When a substitutional aluminum impurity next to a substitutional nitrogen impurity in germanium-I (at the measured lattice, charge -1, spin 1/2, about Cs symmetry, nucleus: Ge with 3 Ge at 2.45 to 2.46 Å, with the most spin) is calculated with DD-PBE0 on HSE06 geometries (remark: this charge is never the stable one; the isotropic part lacks core polarization), the isotropic ⁷³Ge hyperfine constant is -161 MHz and the anisotropic ⁷³Ge hyperfine coupling constant b (A∥ = a + 2b) is -16.3 MHz.